DFT results

compound; case; functional; remark; result
AlSb (F-43m) with Zn replacing 3.12% of the Al atoms (5.4×10²⁰ cm⁻³); periodic array of neutral dopants, at the undoped r2SCAN+rVV10 lattice, no spin-orbit coupling; TASK on r²SCAN geometries; not checked against measurements; "energy of the conduction valley at L relative to the band edge (undoped host) 0.373 eV; change on doping in the energy of the conduction valley at L relative to the band edge -0.012 eV; energy of the conduction valley at Γ relative to the band edge (undoped host) 0.956 eV; change on doping in the energy of the conduction valley at Γ relative to the band edge -0.023 eV"
GaAs (F-43m) with Sc replacing 1.56% of the Ga atoms (3.4×10²⁰ cm⁻³); periodic array of neutral dopants, at the undoped r2SCAN lattice, no spin-orbit coupling; LAK on r²SCAN geometries; not checked against measurements; "energy of the conduction valley at L relative to the band edge (undoped host) 0.271 eV; change on doping in the energy of the conduction valley at L relative to the band edge -0.010 eV"
GaP (F-43m) with Te replacing 3.12% of the P atoms (7.7×10²⁰ cm⁻³); periodic array of neutral dopants, at the undoped r2SCAN lattice, no spin-orbit coupling; TASK on r²SCAN geometries; not checked against measurements; "energy of the conduction valley at L relative to the band edge (undoped host) 0.232 eV; change on doping in the energy of the conduction valley at L relative to the band edge 0.043 eV; energy of the conduction valley at Γ relative to the band edge (undoped host) 0.797 eV; change on doping in the energy of the conduction valley at Γ relative to the band edge 0.094 eV"
GaP (F-43m) with Zn replacing 3.12% of the Ga atoms (7.7×10²⁰ cm⁻³); periodic array of neutral dopants, at the undoped r2SCAN lattice, no spin-orbit coupling; TASK on r²SCAN geometries; not checked against measurements; "energy of the conduction valley at L relative to the band edge (undoped host) 0.232 eV; change on doping in the energy of the conduction valley at L relative to the band edge -0.007 eV; energy of the conduction valley at Γ relative to the band edge (undoped host) 0.797 eV; change on doping in the energy of the conduction valley at Γ relative to the band edge 0.004 eV"
AlSb (F-43m) with Te replacing 3.12% of the Sb atoms (5.4×10²⁰ cm⁻³); periodic array of neutral dopants, at the undoped r2SCAN+rVV10 lattice, no spin-orbit coupling; LAK on r²SCAN geometries; not checked against measurements; "energy of the conduction valley at L relative to the band edge (undoped host) 0.216 eV; change on doping in the energy of the conduction valley at L relative to the band edge 0.005 eV; energy of the conduction valley at Γ relative to the band edge (undoped host) 0.706 eV; change on doping in the energy of the conduction valley at Γ relative to the band edge -0.032 eV"